DFT results

Crystal; Space group; Case; Theory; Calculated minimum direct band gap [eV]; measured
trigonal Al1 Ga1 N2; P3m1, #156; -; HSE06@PBE; 3.875; -
monoclinic O6 Sn5 Zn1; Pm, #6; -; HSE06@PBE; 2.292; -
(100)-oriented orthorhombic SrZrO3 surface; Pnma, #62; t_film = 8.7 Å; DFT-PBEsol; 3.567; -
(11-20)-oriented trigonal Al2 As1 Ga1 P2 surface; P3m1, #156; t_film = 3.9 Å; HSE06@PBE; 2.961; -
(001)-oriented orthorhombic Br1 Cl2 K3 surface; Immm, #71; t_film = 20.7 Å; PBE+D3(BJ); 4.548; -
orthorhombic Sb2 Te3; Pnma, #62; sheet, 1L nanosheet; PBE+D3(BJ); 0.832; -
monoclinic Cl6 Ge1 Zn1; C2, #5; sheet, 1L nanosheet; HSE06@PBE; 4.054; -
(110)-oriented β-SiC surface; -; 18.6 Å thick hydrogen-passivated film; rSCAN; 2.012; bulk SiC (cubic, F-43m): smallest direct gap = 6.0 eV (300 K)
(010)-oriented orthorhombic P4 Sr3 surface; Fdd2, #43; t_film = 8.6 Å; DFT-HSE06; 1.703; -
(111)-oriented c-Si surface; -; 15.7 Å thick hydrogen-passivated film; SCAN; 2.041; bulk Si (Fd-3m): smallest direct gap = 3.4 eV (300 K)
(10-10)-oriented trigonal H3 Li2 Na1 surface; P-3m1, #164; t_film = 10.5 Å; HSE06@PBE; 3.408; -
trigonal Cd3 Se2 Te1; P3m1, #156; -; DFT-PBE; 0.185; -
(100)-oriented tetragonal Al1 In2 Sb3 surface; I-4m2, #119; t_film = 4.5 Å; DFT-r2SCAN; 1.341; -
(100)-oriented tetragonal As3 Ga1 In2 surface; I-4m2, #119; t_film = 4.2 Å; HSE03; 1.678; -
(100)-oriented beta-NaFeO2-type ZnGeN2 surface; -; t_film = 13.8 Å; HSE06@PBE; 2.248; bulk ZnGeN2 (Pna21): band gap = 3.2 eV
(11-20)-oriented trigonal Al2 As2 Ga1 P1 surface; P3m1, #156; t_film = 4.0 Å; DFT-PBEsol; 1.967; -